amorphous InGaZnO4 (cooled at 270 K/ps), O atom (neighbours Ga at 1.87 Å (which has 4 O), Ga at 2.09 Å (5 O), Zn at 2.15 Å (4 O), Zn at 2.29 Å (5 O), In at 2.32 Å (6 O)), defect-free, quenched sample 4, rearranged to a lower form, 1 eV broadening, energy scale calibrated to ZnO's measured peak | r²SCAN with half a core hole (remark: such values missed their lab check; a learned potential made the glass) | O K-edge XANES onset energy at σ = 0.25 Mb 532.32 eV | intensity-weighted mean energy of the O K-edge absorption (528–548 eV) 538.81 eV | energy position of peak 1 of 3 in the O K-edge X-ray absorption near-edge structure 534.8 eV | energy of the 2nd of 3 peaks in the O K-edge XANES 538.5 eV | O K-edge absorption peak energy (3rd of 3 peaks) 540.7 eV
SiH3I* ⟶ SiH3* + I* at the Si-terminated (011) facet of IrSi (lattice constants b < a < c) | r²SCAN+rVV10//rev-vdW-DF2 (remark: the same calculation in rev-vdW-DF2 missed its lab check; the saddle has no imaginary mode on a rigid slab; it probably has a faster way to split; the saddle is mainly another motion than the bond's breaking) | intrinsic activation energy of the surface step, from the adsorbed reactant 0.03 eV | TS energy vs. gas-phase reactant -0.64 eV
Al5W (No. 182), interstitial W (W_{i}) | RPBE (remark: the same calculation in r2SCAN missed its lab check on diffusion in compounds; its lowest form is W on Al's site plus Al interstitial; a lower path may exist; may depend on the cell's size) | migration barrier in the basal plane 1.09 eV | E_a for diffusion in the a–b plane, formation energy included, stoichiometric material at 300 °C 6.79 eV | E_sp − E_unrec (⊥ c), saddle point minus unreconstructed defect 0.33 eV | migration energy E_m (∥ c) 1.09 eV | activation energy for diffusion along c (formation + migration), stoichiometric crystal at 300 °C 6.79 eV | diffusion barrier along [001] with the lowest metastable state along the pathway as the energy zero 0.77 eV
scission of surface-bound SiHOH into surface-bound OH and SiH on Mo(111) | optB88-vdW//rev-vdW-DF2 (remark: not checked against measurements) | reaction energy relative to isolated adsorbed species, without coadsorbate interactions -0.28 eV